The reaction Ga(C2H5)2* → GaC2H5* + H* + C2H4(g) (β-hydride elimination; the group's β H atom goes to a surface Ge atom that is three or more bonds from its site) at the two atoms of one dimer (Ge-Ga(C2H5)2 and Ge-H) on otherwise clean Ge(001)-2×1 (2.56 nm² cell) was studied in rev-vdW-DF2//r²SCAN+rVV10 (remark: not checked against measurements; the surface rearranged as it relaxed), where its forward activation energy equals 0.90 eV and its E_a,rev (from adsorbed products) equals 0.56 eV. The reaction NH3(g) + C2H5* → NH2* + C2H6(g) (exchange with a surface group; the molecule's H atom bonds to the surface group's C atom, and the rest of the molecule stays on the surface) at a surface Al atom on otherwise H-terminated AlN(0001) (0.75 ML H coverage, H on an adjacent Al, 1.00 nm² surface cell) was studied in HSE06-D3(BJ)//r²SCAN+rVV10 (remark: not checked against measurements; a higher saddle may lie on the way; the barrier may be largely the molecule's release from another site), where its barrier height referenced to the adsorbed state equals 1.50 eV, its E_TS relative to separated reactants equals -1.05 eV and its E_a,rev (from adsorbed products) equals 0.98 eV. The reaction O-H* + AlH3(NEtMe2) → O-AlH2(NEtMe2)* + H2 (first ligand exchange) on SiO2(101) (α-cristobalite, 4.9 single silanols/nm²) (1.63 nm² supercell) was studied in r²SCAN+rVV10 (remark: this method missed its lab check on barriers), where its E_act (adsorbed reactants → TS) equals 0.48 eV, its TS energy relative to isolated reactants equals -0.41 eV and its activation barrier for the reverse reaction, starting from the adsorbed products equals 1.88 eV. The etch step (*C)2(*CH)CH + HF(g) → (*C)2(*CH)CF + H2(g) (HF replacing H) on diamond(100)-(2×1), with one H on each dimer atom (1.01 nm² surface cell) was studied in rev-vdW-DF2//r²SCAN+rVV10 (remark: r2SCAN+rVV10 missed its lab check on barriers), where its E_act (adsorbed reactants → TS) equals 3.66 eV, its TS energy relative to isolated reactants equals 3.53 eV, its E_a,rev (from adsorbed products) equals 2.97 eV and its ΔE_overall (maximum of later-state minus earlier-state energy, incl. desorption) equals 3.66 eV.